DFT results

Formula & Space group & System & Functional & Remark & Result \\
\hline
monoclinic ordered Ga$_{0.6}$Al$_{0.4}$P$_{0.2}$As$_{0.8}$ & Cm, no. 8 & - & DFT-PBE & - & hole effective mass m$_{h}$* harmonically averaged over directions 0.149 mₑ \\
rhombohedral ordered In$_{0.6}$Al$_{0.4}$P$_{0.8}$As$_{0.2}$(11$\bar{2}$0) & R3m, no. 160 & 6.1 Å film & PBEsol+D3(BJ) & - & ionisation energy 5.26 eV \\
tetragonal CoMnNa$_{2}$As$_{2}$ & P$\bar{4}$m2, no. 115 & - & DFT-PBEsol & doubtful & lattice parameter along the a axis 3.886 Å; unit-cell parameter c 6.995 Å \\
tetragonal Li$_{2}$KPS$_{4}$ & I$\bar{4}$2m, no. 121 & neutral antisite sulfur on the phosphorus sublattice, 32-atom cell & DFT (LDA) & doubtful & theoretical largest gap near E$_{F}$ 0.983 eV \\